| Compound | System | Functional | Remark | Segregation energy from a substitutional site in bulk NiAl (negative if bound) (most stable site) [eV] |
|---|---|---|---|---|
| Mg substituting for Ni at the Σ3 (112)[1-10] symmetric tilt grain boundary in CsCl-type NiAl | one solute atom per 0.80 nm² | PBEsol | not checked against measurements | -0.47 |